DFT results

- amorphous MoO₃ slab with a surface OH density of 4.1 per nm², modeling the native oxide on molybdenum, reaction O-H* + HfI4 → O-HfI3* + HI, 1.46 nm² cell: r2SCAN+rVV10 (remark: not checked against measurements; one patch of a glass that a learned potential made) reaction energy (from the separated reactants to the adsorbed products) -1.21 eV